Simulation summary

According to HSE06 hybrid DFT, interstitial H near the a-ZrO<sub>2</sub>/a-Al<sub>2</sub>O<sub>3</sub> interface (2.2 Å into the amorphous Al2O3 from interface 1, bonded to 1 O at charge +1, bonded to 1 Al at charge -1) (remark: one site in one model; a metastable level; the H stays a proton, with its electrons on the stack's own atoms; this method missed its lab check) has a Franck–Condon (vertical) transition level from charge 0 to +1, above E<sub>v</sub> of a-ZrO<sub>2</sub> of 3.74 eV, a structural relaxation energy after vertical charging, q = 0 to q = +1 of 1.01 eV and a 1D configuration coordinate offset ΔQ, charge states +1/0 of 3.2 amu^½ Å.